DFT results

formula	space group	theory	result
C11H16Ag4I4N4	P2/c, #13	r2SCAN+rVV10	electrons per atom (filled shells, Ag 4d) 9.9; band centre from the valence band top (filled shells, Ag 4d) -2.87 eV; electrons per atom (filled shells, C 2p) 2.8; band centre from the valence band top (filled shells, C 2p) -5.52 eV; electrons per atom (filled shells, N 2p) 3.4; band centre from the valence band top (filled shells, N 2p) -5.17 eV
Ca2SnO4	Pbam	r2SCAN meta-GGA	electrons per atom (filled shells, Sn 5s) 0.7; band centre from the valence band top (filled shells, Sn 5s) -5.39 eV; electrons per atom (filled shells, Sn 5p) 0.9; band centre from the valence band top (filled shells, Sn 5p) -2.94 eV; electrons per atom (filled shells, O 2p) 5.2; band centre from the valence band top (filled shells, O 2p) -1.32 eV
TiCrMn	Amm2, #38	r2SCAN meta-GGA	electrons per atom (filled shells, Ti 3d) 2.9; band centre from the Fermi level (filled shells, Ti 3d) -1.53 eV; electrons per atom (filled shells, Cr 3d) 5.2; band centre from the Fermi level (filled shells, Cr 3d) -1.99 eV; electrons per atom (filled shells, Mn 3d) 5.8; band centre from the Fermi level (filled shells, Mn 3d) -2.41 eV
Ca2IrInN	P4/mmm, #123	r2SCAN meta-GGA	electrons per atom (filled shells, N 2p) 4.3; band centre from the Fermi level (filled shells, N 2p) -5.33 eV
Sc4MgSnC2	P-6m2	r2SCAN meta-GGA	electrons per atom (filled shells, Sc 3d) 1.7; electrons per atom (filled shells, Sn 5s) 1.5; band centre from the Fermi level (filled shells, Sn 5s) -7.09 eV; electrons per atom (filled shells, Sn 5p) 2.9; band centre from the Fermi level (filled shells, Sn 5p) -2.44 eV; electrons per atom (filled shells, C 2p) 3.5
K4N2Br3	C2/c, #15	r2SCAN+rVV10	electrons per atom (filled shells, K 3p) 6.0; band centre from the valence band top (filled shells, K 3p) -15.41 eV; electrons per atom (filled shells, N 2p) 3.4; band centre from the valence band top (filled shells, N 2p) -6.93 eV; electrons per atom (filled shells, Br 4p) 5.8; band centre from the valence band top (filled shells, Br 4p) -4.31 eV
ZrMnIn5	P4/mmm, #123	r2SCAN meta-GGA	electrons per atom (filled shells, In 5p) 2.1; band centre from the Fermi level (filled shells, In 5p) -3.52 eV
Sc3Ru2PdIn3	P-62m, #189	r2SCAN meta-GGA	electrons per atom (filled shells, Sc 3d) 1.7; band centre from the Fermi level (filled shells, Sc 3d) -1.80 eV; electrons per atom (filled shells, Ru 4d) 7.6; band centre from the Fermi level (filled shells, Ru 4d) -1.72 eV; electrons per atom (filled shells, Pd 4d) 9.3; band centre from the Fermi level (filled shells, Pd 4d) -3.51 eV